Computed values

According to r2SCAN+rVV10, the Cu$_{2}$MgSiSe$_{2}$S$_{2}$(100) surface (C2) has a semilocal electron affinity χ = E$_{vac}$ − E$_{C}$ of 3.25 eV and an ionization potential (semilocal DFT) of 4.96 eV.
At the r2SCAN+U, at the ground state's structure level, LaOBr (P4/nmm) shows a Ce(III) 5d level depth below E$_{C}$ (est.) of 0.58 eV.
According to r2SCAN meta-GGA, BaPt2In5 (Immm) has a mass density of 9.34 g/cm³, a ΔE vs. competing phases of -8 meV per atom, an E$_{coh}$ of 3.85 eV per atom and a DOS at E$_{F}$ of 0.27 per eV per atom.
According to DFT (PBEsol), W$_{23}$Rh$_{48}$Si (Pm) has a mean atomic volume of 14.1 Å3/atom.
At the the study of adsorption in HSE06 (starting from r2SCAN+rVV10's structures) level, the chalcopyrite magnesium germanium arsenide(110) surface shows an E$_{ad}$ of H using HSE06 of 0.09 eV.
According to r2SCAN meta-GGA, the Nb$_{3}$W$_{2}$B$_{6}$(101) surface (Cmmm) has an electron work function of 4.40 eV.
According to r2SCAN+rVV10, Cd3Te2S (P3m1) has an E$_{f}$ of -0.56 eV per atom.
According to r2SCAN+rVV10, BaLa2O4 (Fd-3m) has a B$_{0}$ of 95 GPa.
According to HSE06, as a correction to r2SCAN+rVV10, the Hg$_{3}$BeTe$_{4}$(110) surface (P$\bar{4}$3m) (against: water) has a HSE06 ionisation potential (IP) of 5.34 eV and an E$_{vac}$ − E$_{C}$ (HSE06) of 4.24 eV.
At the r2SCAN meta-GGA level, strontianite (SrCO3) (Pnma) (no spin) shows an E$_{f}$ of -2.46 eV per atom. In the lab, SrCO3 (strontianite, Pnma) shows a formation enthalpy of -291.9 kcal/mol (298 K).
According to r2SCAN meta-GGA, CaSn (Cmcm) has a G of 26 GPa and a Young's modulus of 64 GPa.
According to HSE06, as a correction to r2SCAN, the Ga$_{2}$SiTe(110) surface (I$\bar{4}$2d) has an E$_{vac}$ − E$_{C}$ (HSE06) of 3.64 eV and an ionisation energy (IE) of the most stable crystal face calculated with HSE06 of 5.09 eV.
At the r2SCAN meta-GGA level, the LaPd$_{2}$GaSi(201) surface (P4/nmm) shows a surface energy of 1.28 J m-2.
At the BEEF-vdW, on RPBE's structures level, the Fe$_{3}$In(111) surface (Pm$\bar{3}$m) shows an adsorption energy ΔE_O calculated with the BEEF-vdW functional of -0.61 eV.
At the r2SCAN+rVV10 level, Mn$_{3}$(PO$_{4}$)$_{2}$ (manganese(II) phosphate) (P2$_{1}$/c) shows a total magnetic moment per atom of 0.00 μB/atom.
At the r2SCAN meta-GGA level, Nb$_{4}$Ru (R$\bar{3}$m) shows a calculated energy gap of 0.00 eV.
At the HSE06 hybrid DFT level, Ni2V4O9 (P-3c1) shows a calculated energy gap of 1.39 eV.
According to r2SCAN+rVV10, chalcopyrite lithium aluminum telluride has a mass density of 4.03 g/cm³, a ΔE vs. competing phases of -56 meV per atom and an E$_{coh}$ of 3.41 eV per atom.
At the r2SCAN meta-GGA level, UTi4N4 (I4/m) shows a B$_{0}$ of 217 GPa.
According to r2SCAN meta-GGA, ScZr$_{2}$N$_{2}$ (Immm) has a total magnetic moment per atom of 0.00 μB/atom.
At the r2SCAN+rVV10 level, AgMnP$_{2}$S$_{6}$ (C2) shows a calculated energy gap of 0.10 eV.
At the r2SCAN+rVV10 level, the Ca$_{4}$Ti$_{4}$O$_{11}$(001) surface (P1) shows a surface energy of 1.29 J m-2.
At the r2SCAN meta-GGA level, WRu6Al5 (Cmmm) shows a mass density of 9.46 g/cm³, a ΔE vs. competing phases of -6 meV per atom, an E$_{coh}$ of 6.00 eV per atom and a DOS at E$_{F}$ of 0.52 per eV per atom.
According to an optimally tuned hybrid (PBE-based), Ag$_{2}$CdSiSeS$_{3}$ (Cm) has a tuned fraction of short-range exact exchange of 28.7 % and a spatial spread of the Wannier orbital on which the hybrid functional is tuned of 2.03 Å².